Calculated properties

| Compound | Symmetry | Case | Method | Remark | Result |
|---|---|---|---|---|---|
| HgAlI<sub>4</sub> | #2 | (210)-oriented surface | r2SCAN+rVV10 | - | E<sub>surf</sub> 0.2 J m-2 |
| CeN | Fm-3m | - | r²SCAN | the magnetic order is undecided | largest local moment 0.60 μ_B; spontaneous magnetization 0.25 T; absolute spin polarisation at the Fermi level 66 %; energy of the lowest non-ferromagnetic order relative to the ferromagnetic state 2.7 meV per magnetic atom |
| La<sub>3</sub>Mg<sub>4</sub>Si<sub>4</sub> | #71 | - | r²SCAN | - | ρ 4.14 g/cm³; decomposition energy ΔE<sub>d</sub> (compound minus competing phases) 58 meV per atom; cohesive energy 3.90 eV atom⁻¹; DOS(E<sub>F</sub>) 0.41 per eV per atom |
| HfNbSb | #139 | (001)-oriented surface | r²SCAN | - | E<sub>vac</sub> − E<sub>F</sub> 3.4 eV |